single Sn adatom on a free-standing pristine GaS monolayer, at the site where it adsorbs by r2SCAN+rVV10 (remark: this method missed its lab check) → absolute out-of-plane displacement from the sheet mid-plane 4.88 angstrom
single chromium adatom on suspended monolayer PtSe$_{2}$ (1T polytype) without defects, at the site where it adsorbs by r2SCAN+rVV10 (remark: this method missed its lab check) → absolute out-of-plane displacement from the sheet mid-plane 2.70 angstrom
single Pd adatom on free-standing pristine monolayer h-BN under 6% biaxial tensile strain, at the site where it adsorbs by r2SCAN+rVV10 (remark: this method missed its lab check) → absolute out-of-plane displacement from the sheet mid-plane 2.00 angstrom
Fe adatom (single atom) on defect-free freestanding graphene, at the first-order saddle point of the penetration path by r2SCAN+rVV10 → absolute out-of-plane displacement from the sheet mid-plane 0.28 angstrom, net Bader charge of Fe 1.01 e, Hirshfeld magnetic moment of Fe 2.17 μ_B, total magnetisation 2 μ_B, shortest Fe-C distance 1.81 angstrom, distortion energy of the sheet 12.73 eV
one zinc atom on an unsupported 1H-MoSe$_{2}$ monolayer with two neighbouring columns of selenium removed, at the first-order saddle point of the penetration path by r2SCAN+rVV10 → absolute out-of-plane displacement from the sheet mid-plane 0.00 angstrom, net Bader charge of Zn 0.23 e, Hirshfeld magnetic moment of Zn 0.13 μ_B, total magnetisation 2 μ_B, shortest Zn-Mo distance 2.42 angstrom, distortion energy of the sheet 0.58 eV
single Ir atom on defective monolayer h-BN (divacancy, free-standing), at the site where it adsorbs by r2SCAN+rVV10 (remark: this method missed its lab check) → absolute out-of-plane displacement from the sheet mid-plane 0.83 angstrom
isolated Fe atom on a suspended pristine 1H-MoS$_{2}$ monolayer, at the site where it adsorbs by r2SCAN+rVV10 (remark: this method missed its lab check) → absolute out-of-plane displacement from the sheet mid-plane 2.50 angstrom
one Al atom on free-standing monolayer 1H-WS2 with two neighbouring empty S columns, at the transition state for passing through by r2SCAN+rVV10 → absolute out-of-plane displacement from the sheet mid-plane 3.39 angstrom, net Bader charge of Al 0.96 e, Hirshfeld magnetic moment of Al 0.02 μ_B, total magnetisation 1 μ_B, shortest Al-S distance 2.47 angstrom, distortion energy of the sheet 1.04 eV